Computed values

When a neutral N interstitial in RuO2 in P42/mnm (under +1% of biaxial strain in the (001) plane, 24-atom cell) is calculated with PBEsol, the largest atomic shift in the host crystal is 0.987 Å.
When a neutral N vacancy defect (next to 1 Al) in ordered In₀.₈₇₅Al₀.₁₂₅N in P4̄2m, no. 111 (32-atom supercell) is calculated with PBE, the largest atomic shift in the host crystal is 0.369 Å.
When a neutral native B interstitial in Al2 As1 B1 Ga3 Sb5 in P1, no. 1 (24-atom supercell) is calculated with LDA, the largest atomic shift in the host crystal is 0.709 Å.
When a neutral As-on-Al antisite defect (next to 1 N) in Al3 As1 In1 N3 in P3m1, no. 156 (+3% biaxial epitaxial strain on (0001) (ordered-phase indexing), 32-atom simulation cell) is calculated with PBEsol, the largest atomic shift in the host crystal is 1.235 Å.
We ran PBEsol on neutral C in an interstitial position in Ir3 La1 in C2/m, no. 12 (36-atom supercell) and found that its largest atomic shift in the host crystal is 0.336 Å.
When a neutral native Ga interstitial in nickel gallium sulfide in C2/m, no. 12 (28-atom supercell) is calculated with rev-vdW-DF2, the largest atomic shift in the host crystal is 1.915 Å.
We ran r2SCAN on neutral Li in an interstitial position in C5 Ge1 Si4 Sn2 in Pm, no. 6 (24-atom supercell) and found that its largest atomic shift in the host crystal is 0.246 Å.
We ran r2SCAN on a neutral native C interstitial in C1 Hf2 N2 Nb1 in P3m1, no. 156 (24-atom supercell) and found that its largest atomic shift in the host crystal is 0.221 Å.
When a neutral native B interstitial in B1 Mo1 W1 in P3m1, no. 156 (27-atom supercell) is calculated with PBEsol, the largest atomic shift in the host crystal is 0.083 Å.
We ran PBE on a neutral Li interstitial in Zn2InGa3O8 in R-3m (28-atom cell) and found that its largest atomic shift in the host crystal is 0.310 Å.
We ran PBE on a neutral native O interstitial in zinc gallate spinel (28-atom supercell) and found that its largest atomic shift in the host crystal is 0.691 Å.
When a neutral Cu interstitial in chalcopyrite AgInSe2 in I-42d (32-atom cell) is calculated with r2SCAN, the largest atomic shift in the host crystal is 0.220 Å.
We ran PBEsol on a neutral Se interstitial in Na2SeO4 in Fddd (28-atom cell) and found that its largest atomic shift in the host crystal is 1.672 Å.
We ran PBE on neutral C in an interstitial position in palladium (27-atom supercell) and found that its largest atomic shift in the host crystal is 0.047 Å.
When neutral H in an interstitial position in ordered Hf₀.₇₅Zr₀.₂₅O₂ in Pmm2, no. 25 (24-atom supercell) is calculated with PBEsol, the largest atomic shift in the host crystal is 0.507 Å.
We ran PBEsol on neutral H in an interstitial position in ordered MgGe₀.₅Si₀.₅N₂ in Pc, no. 7 (32-atom supercell) and found that its largest atomic shift in the host crystal is 0.068 Å.
We ran PBEsol on neutral Li in an interstitial position in CuAu-I ordered In₀.₅Ga₀.₅As (32-atom supercell) and found that its largest atomic shift in the host crystal is 0.069 Å.
We ran PBEsol on a neutral H interstitial in MgCdHgS3 in P3m1 (24-atom cell) and found that its largest atomic shift in the host crystal is 0.673 Å.
When neutral Li in an interstitial position in ordered Ge₀.₁₂₅Si₀.₈₇₅ in P4̄3m, no. 215 (32-atom supercell) is calculated with PBEsol, the largest atomic shift in the host crystal is 0.085 Å.
We ran PBEsol on a neutral K vacancy in K2TaNbO6 in Pm (30-atom cell) (remark: doubtful: the cells may differ in a second way, such as a distortion that only some of them made, so their differences needn't come from the stated change) and found that its largest atomic shift in the host crystal is 0.110 Å.
We ran PBE on a neutral F interstitial in ZnTe in F-43m (32-atom cell) and found that its largest atomic shift in the host crystal is 0.306 Å.
We ran PBEsol on neutral N in an interstitial position in Al3 Au1 La1 in I4mm, no. 107 (25-atom supercell) and found that its largest atomic shift in the host crystal is 0.275 Å.
When a neutral N interstitial in LaGa2 in P6/mmm (24-atom cell) is calculated with PBEsol, the largest atomic shift in the host crystal is 0.250 Å.
We ran PBEsol on a neutral As interstitial in In3As2Sb in P3m1 (24-atom cell) and found that its largest atomic shift in the host crystal is 2.337 Å.